First-principles data

DFT-HSE06 predicts that the pyrite-type ZnO2 (110) surface (8.6 Å film) has a surface energy per unit area of 1.32 J/m^2.
DFT-r2SCAN predicts that iron replacing copper in Cu2ZnSiS4 in Pmn2_1 (1 in 8) has an energy of substitution of 0.82 eV.
DFT-HSE06 predicts that the WRh2 (001) surface in I4_1/amd (5.7 Å film) has a work function Φ of 4.92 eV.
BEEF-vdW predicts that Nb8Mo in I4/mmm has a calculated energy gap of 0.00 eV.
DFT-PBEsol predicts that MgCo2As2 in Fmmm has a compression modulus of 121 GPa.
optB88-vdW predicts that RhCoNiAl3 in P3m1 has a total magnetic moment per atom of 0.00 μ_B/atom.
DFT-HSE06 predicts that the Sc2Al3Ge2 (100) surface in C2/m (14.4 Å film) (remark: doubtful: it includes the strain energy of another functional's geometry) has a surface energy per unit area of 1.24 J/m^2.
DFT (LDA) predicts that the (100) surface of Si2GeSn in Ama2 (10.0 Å film, hydrogen-capped) has a conduction band minimum below the vacuum level of 3.58 eV.
DFT-HSE06 predicts that Y substituting for Sn in Au5Sn in R32 (1 in 4) (remark: doubtful: it includes the strain energy of another functional's geometry) has an energy of substitution of -2.31 eV.
PET-OMAD-S (machine-learned potential) predicts that a neutral vacancy on the palladium sublattice in Zr2PdSb3 in P-4m2 (24-atom cell, from the pure elements) has a ΔEf of 1.14 eV.
In experiments on MnCo2Ge (Fm-3m), the saturation moment per atom is 1.28 μB. DFT-PBEsol gives MnCo2Ge in I4/mmm a total magnetic moment per atom of 1.25 μ_B/atom.
DFT-PBEsol predicts that the ZrTi3Nb3 (010) surface in P2_1/m (11.8 Å film) has a surface energy per unit area of 2.03 J/m^2.